With LAK on r2SCAN geometries, we obtain for a Zn atom (bonded to 4 O at 2.00 to 2.01 Å) in amorphous InGaZnO4 (cooled at 270 K/ps) (defect-free, quenched sample 3) (remark: such values missed their lab check; a learned potential made the glass) an electric quadrupole interaction constant C_Q(⁶⁷Zn) of 16.5 MHz.